First-principles data

formula	space group	case	functional	result
magnesium nickel oxide (MgNi<sub>3</sub>O<sub>6</sub>)	Cmmm, orthorhombic	-	hybrid DFT (HSE06)	computed energy band gap 1.10 eV
K2 Na3 P3 Si1	P2<sub>1</sub>/c, monoclinic	(10-1)-oriented surface	DFT (r2SCAN)	surface energy per unit area 0.42 J/m^2
calcium silver silicide (Ca<sub>3</sub>Ag<sub>4</sub>Si<sub>3</sub>)	Cmc2<sub>1</sub>, orthorhombic	-	DFT (r2SCAN)	ΔE<sub>f</sub> -0.37 eV per atom
Ba3LaCuAs4	Cm	-	DFT (r2SCAN)	net spin moment 0.00 μB/atom